Calculated properties

Q: What does r²SCAN's bands fitted to HSE06's (with spin-orbit coupling) give for monoclinic CuAgAsP3 (P21/c, No. 14) (temperature: 600, bands: hse06, carriers: holes, doping: 19)?
A: The bandgap of the input band structure (HSE06 with SOC) is 0.85 eV.

Q: What does HSE06 give for cubic Ca2C (Fm-3m, No. 225)?
A: The V/N is 21 Å³ per atom.